Computed values

According to PBEsol on HSE06 geometries, the model's 24 O atoms bonded to four Ga in the β-Ga2O3 in a stack of a-SiO₂/(001) β-Ga₂O₃ heterostructure (remark: atoms' shifts narrowly missed their lab check; one small model of the interface) has a mean initial-state O 1s binding-energy shift (relative to the mean line inside the β-Ga2O3) of 0.32 eV, a lowest initial-state O 1s binding-energy shift (relative to the mean line inside the β-Ga2O3) of -0.23 eV and a highest initial-state O 1s binding-energy shift (relative to the mean line inside the β-Ga2O3) of 0.89 eV.